Calculated properties

Formula & Symmetry & Case & Method & Result \\
\hline
BiInO$_3$ & Pna2$_1$ & - & DFT-PBEsol & median optical transition energy 5.660 eV \\
orthorhombic AgCNS & Pnnm & - & LAK & median optical transition energy 6.899 eV \\
Au$_6$Rb$_2$SiSn & R3m & - & TASK & median optical transition energy 1.709 eV \\
BiO$_3$Sr & P2$_1$/c & biaxially strained by +3% in the (010) plane & DFT-PBEsol & median optical transition energy 2.729 eV; strain energy 14.59 meV per atom; average in-plane stress (σ$_{xx}$ + σ$_{yy}$)/2 (tensile > 0) 5.059 GPa \\
IO$_6$PbSc & P312 & - & DFT (LDA) & median optical transition energy 6.980 eV \\
2H-CuO$_2$Y & - & -4.5% biaxial strain parallel to (0001), zero out-of-plane strain & DFT-PBEsol & median optical transition energy 6.311 eV; strain energy 55.47 meV per atom; average in-plane stress (σ$_{xx}$ + σ$_{yy}$)/2 (tensile > 0) -14.07 GPa \\
CsF$_6$Rb$_2$Y & Fm$\bar{3}$m & - & BEEF-vdW & median optical transition energy 13.37 eV \\
BiIn$_2$LaSe$_4$ & P2/m & biaxially strained by -1.2% in the (010) plane & DFT-HSE06 & median optical transition energy 3.185 eV \\
ordered Hf$_{0.25}$Zr$_{0.75}$O$_2$ & I$\bar{4}$2m & biaxially strained by +1.5% in the (100) plane & DFT-PBEsol & median optical transition energy 8.032 eV; strain energy 5.771 meV per atom; average in-plane stress (σ$_{xx}$ + σ$_{yy}$)/2 (tensile > 0) 5.758 GPa \\
Hg$_2$MgS$_3$ & Cc & - & DFT-HSE06 & median optical transition energy 6.415 eV \\
Pb$_2$SSe$_2$TeZn$_2$ & Amm2 & - & DFT-r2SCAN & median optical transition energy 3.939 eV \\
Cl$_6$IP & P$\bar{4}$2$_1$m & - & rev-vdW-DF2 & median optical transition energy 6.612 eV \\
As$_2$Ba$_3$S$_8$ & P$\bar{3}$m1 & biaxially strained by +0.75% in the (0001) plane & DFT-PBEsol & median optical transition energy 5.628 eV; strain energy 0.632 meV per atom; average in-plane stress (σ$_{xx}$ + σ$_{yy}$)/2 (tensile > 0) 0.596 GPa \\
double perovskite AlO$_6$Sr$_2$Ta & - & biaxially strained by +1% in the (110) plane & DFT-PBEsol & median optical transition energy 8.577 eV; strain energy 2.517 meV per atom; average in-plane stress (σ$_{xx}$ + σ$_{yy}$)/2 (tensile > 0) 3.649 GPa \\